Calculated properties

amorphous multicomponent oxide with In, Ga and Zn cations in a mole ratio of 4:1:1, H atom (neighbours In at 1.85 Å (which has 4 O), In at 1.99 Å (4 O), In at 2.35 Å (4 O); nearest O at 2.44 and 2.61 Å) at an O vacancy with one H 2.5 Å away (charge -1; as H on metal; the missing O was bonded to 4 In; the metals nearest to the vacant site are In at 1.9 Å, In at 2.0 Å, In at 2.0 Å, In at 2.4 Å and In at 3.7 Å) by HSE06 on r2SCAN geometries (remark: such values missed their lab check, which had only other elements; a learned potential made the glass; the structure isn't a minimum in HSE06; it may ionize in a larger cell; metals trap two of the electrons, and in HSE06 such forms are almost never as stable as charge +1; includes a lasting rearrangement of the glass) => quadrupolar coupling C_Q(²H) 0.060 MHz, electric field gradient asymmetry parameter 0.37